Calculated properties

* reactant complex of the gas-phase reaction MoH2Cp2 + SiCl(OSiH3)3 → MoH2CpCl + Si(OSiH3)3(cyclo[CHCHCHCHCH]), singlet; second reactant: a molecular model of a chloride; surface modeled: silica: ωB97M-V//ωB97X-D3(BJ) (remark: not checked against measurements) H − H(separated reactants) at 298 K -34.6 kJ mol⁻¹
* reactant complex of the gas-phase abstraction Ru(EtCp)(dmpd) + H → Ru(cyclo[C(CH2CH2)CHCHCHCH])(dmpd) + H2, doublet; dmpd: 2,4-dimethylpentadienyl: PW6B95-D3(BJ)//ωB97X-D3(BJ) (remark: not checked against measurements) H − H(separated reactants) at 298 K -74.6 kJ mol⁻¹
* reactant complex of the gas-phase oxidative addition Ru(PhEt) + HI → RuH(PhEt)I, triplet; PhEt: ethylbenzene: r2SCAN-D4//ωB97X-D3(BJ) (ωB97X-V for some structures) (remark: not checked against measurements) H − H(separated reactants) at 298 K -89.7 kJ mol⁻¹
* the product complex of the gas-phase reaction WF6 + Si(OH)2(OSiH3)2 → W(OSi(OH)(OSiH3)2)F5 + HF, singlet; second reactant: a molecular model of a geminal silanol; surface modeled: silica: ωB97M-V//ωB97X-D3(BJ) (remark: not checked against measurements) H − H(separated reactants) at 298 K -44.6 kJ mol⁻¹
* product complex of the gas-phase reaction NH3 + Si(OH)3(Si(OH)3) → SiH(OH)3 + Si(OH)3(NH2), singlet; second reactant: a molecular model of an oxygen vacancy, which is an Si-Si bond; surface modeled: silica: PW6B95-D3(BJ)//ωB97X-D3(BJ) (remark: not checked against measurements) H − H(separated reactants) at 298 K -130.9 kJ mol⁻¹
* product complex for the gas-phase ligand-exchange reaction IrF<sub>6</sub> + Al(CH<sub>3</sub>)<sub>2</sub>Cl → IrClF<sub>5</sub> + Al(CH<sub>3</sub>)<sub>2</sub>F, quartet: ωB97M-V//ωB97X-D3(BJ) (remark: not checked against measurements; strong spin-orbit coupling is left out) H − H(separated reactants) at 298 K -299.9 kJ mol⁻¹
* product complex of the gas-phase silylation Ir(MeCp)(chd) + SiH4 → Ir(SiH3)(chd) + MeCpH, singlet; MeCpH: 1-methylcyclopentadiene, chd: 1,3-cyclohexadiene: PBE0-D3(BJ)//ωB97X-D3(BJ) (remark: not checked against measurements) H − H(separated reactants) at 298 K -34.2 kJ mol⁻¹
* product complex of the gas-phase protolysis Ni(CH2CHCH2)Cp + HCOOH → Ni(HCOO)Cp + CH3CHCH2, singlet: r2SCAN-D4//ωB97X-D3(BJ) (remark: not checked against measurements) H − H(separated reactants) at 298 K -64.0 kJ mol⁻¹
* the reactant complex of the gas-phase oxidative addition RhCl(PF3)2 + SiH2Cl2 → Rh(SiH2Cl)Cl2(PF3)2, singlet: PBE0-D3(BJ)//ωB97X-D3(BJ) (remark: not checked against measurements) H − H(separated reactants) at 298 K -72.8 kJ mol⁻¹
* ligand-exchange intermediate for Ir(CH<sub>2</sub>CHCH<sub>2</sub>)(CO)<sub>3</sub>(g) + Si<sub>2</sub>H<sub>6</sub>(g) → IrH(CO)<sub>3</sub>(g) + CH<sub>2</sub>CHCH<sub>2</sub>SiH<sub>2</sub>SiH<sub>3</sub>(g), singlet, whose only reacting bonds are the old Ir-C and the new Ir-H: PW6B95-D3(BJ)//ωB97X-D3(BJ) (remark: not checked against measurements) H − H(separated reactants) at 298 K -36.8 kJ mol⁻¹
* an intermediate of the gas-phase ligand exchange Rh(CH2CHCH2)3 + Al(C2H5)3 → Rh(CH2CHCH2)2(C2H5) + Al(CH2CHCH2)(C2H5)2, singlet, with both the old and the new bonds: PBE0-D3(BJ)//ωB97X-D3(BJ) (remark: not checked against measurements) H − H(separated reactants) at 298 K -9.3 kJ mol⁻¹
* reactant complex (RC) for gas-phase formation of MoH(OSi(NH₂)₃)(CO)₅ from Mo(CO)₅ and Si(OH)(NH₂)₃, singlet; second reactant: a molecular model of a silanol on nitride; surface modeled: silicon nitride: PBE0-D3(BJ)//ωB97X-D3(BJ) (remark: not checked against measurements) H − H(separated reactants) at 298 K -127.6 kJ mol⁻¹
* product complex for the gas-phase ligand-exchange reaction Ga(CH<sub>3</sub>)<sub>3</sub> + BCl<sub>3</sub> → Ga(CH<sub>3</sub>)<sub>2</sub>Cl + BCl<sub>2</sub>CH<sub>3</sub>, singlet: ωB97M-V//ωB97X-D3(BJ) (remark: not checked against measurements) H − H(separated reactants) at 298 K -129.3 kJ mol⁻¹
* an intermediate of the gas-phase reaction Ru(cyclo[CHCHCHCHN])(EtCp) + Si(NH2)4 → Ru(EtCp)(NH2) + Si(NH2)3(cyclo[NCHCHCHCH]), singlet, whose only reacting bonds are the old Si-N and the new Ru-N; second reactant: a molecular model of an amino group; surface modeled: silicon nitride: ωB97M-V//ωB97X-D3(BJ) (remark: not checked against measurements) H − H(separated reactants) at 298 K 73.2 kJ mol⁻¹
* reactant complex of the gas-phase reaction CoCp(CO) + cyclo[NHSiH2NHSiH2] → CoH(cyclo[NSiH2NHSiH2])Cp(CO), triplet; second reactant: a molecular model of a silazane ring of two Si; surface modeled: silicon nitride: ωB97M-V//ωB97X-D3(BJ) (remark: not checked against measurements; a structure keeps a stray imaginary mode) H − H(separated reactants) at 298 K -47.3 kJ mol⁻¹
* product complex of the gas-phase ligand exchange Pt(acac)2 + AlCl3 → Pt(acac)Cl + Al(acac)Cl2, singlet; acac: acetylacetonate: PBE0-D3(BJ)//ωB97X-D3(BJ) (remark: not checked against measurements) H − H(separated reactants) at 298 K -177.6 kJ mol⁻¹
* reactant complex of the gas-phase reaction Si(CH3)2(N(CH3)2)2 + Si(NH2)(OSiH3)3 → Si(CH3)2(N(CH3)2)(NHSi(OSiH3)3) + HN(CH3)2, singlet; second reactant: a molecular model of an amino group on oxide; surface modeled: silicon oxynitride: PBE0-D3(BJ)//ωB97X-D3(BJ) (remark: not checked against measurements) H − H(separated reactants) at 298 K -33.1 kJ mol⁻¹
* reactant complex of the gas-phase reaction Hf(CH3O)(MeCp)2(CH3) + C6H5OH → Hf(OC6H5)(CH3O)(MeCp)2 + CH4, singlet; second reactant: a molecular model of a phenolic hydroxyl; surface modeled: an oxidised carbon mask, or a resist: r2SCAN-D4//ωB97X-D3(BJ) (remark: not checked against measurements) H − H(separated reactants) at 298 K -39.1 kJ mol⁻¹
* product complex of the gas-phase protolysis Ti(N(CH3)2)4 + CH3OH → Ti(N(CH3)2)3(CH3O) + HN(CH3)2, singlet: ωB97M-V//ωB97X-D3(BJ) (remark: not checked against measurements) H − H(separated reactants) at 298 K -101.9 kJ mol⁻¹
* the reactant complex of the gas-phase oxidative addition MoCl4 + SiH4 → MoH(SiH3)Cl4, triplet: PBE0-D3(BJ)//ωB97X-D3(BJ) (remark: not checked against measurements) H − H(separated reactants) at 298 K -11.0 kJ mol⁻¹
* product complex that precedes separation into SiCl<sub>2</sub>(OCH<sub>3</sub>)(CH<sub>2</sub>CH<sub>2</sub>CH<sub>3</sub>) and SiCl(OSiH<sub>3</sub>)<sub>3</sub> in the vapor-phase SiCl<sub>3</sub>(CH<sub>2</sub>CH<sub>2</sub>CH<sub>3</sub>) + Si(OCH<sub>3</sub>)(OSiH<sub>3</sub>)<sub>3</sub> reaction, singlet; second reactant: a molecular model of a methoxy group; surface modeled: silica: PW6B95-D3(BJ)//ωB97X-D3(BJ) (remark: not checked against measurements) H − H(separated reactants) at 298 K -41.5 kJ mol⁻¹
* ligand-exchange intermediate for TiBr<sub>4</sub>(g) + Al(CH<sub>3</sub>)<sub>2</sub>Cl(g) → TiBr<sub>3</sub>Cl(g) + Al(CH<sub>3</sub>)<sub>2</sub>Br(g), singlet, with both the old and the new bonds: r2SCAN-D4//ωB97X-D3(BJ) (remark: not checked against measurements) H − H(separated reactants) at 298 K -41.7 kJ mol⁻¹
* the reactant complex of the gas-phase abstraction MoO2Br2 + H → MoO2Br + HBr, doublet: ωB97M-V//ωB97X-D3(BJ) (remark: not checked against measurements) H − H(separated reactants) at 298 K -17.0 kJ mol⁻¹
* ligand-exchange intermediate for NbCl<sub>5</sub>(g) + BH<sub>3</sub>(g) → NbHCl<sub>4</sub>(g) + BH<sub>2</sub>Cl(g), singlet, with both the old and the new bonds: r2SCAN-D4//ωB97X-D3(BJ) (remark: not checked against measurements) H − H(separated reactants) at 298 K -78.4 kJ mol⁻¹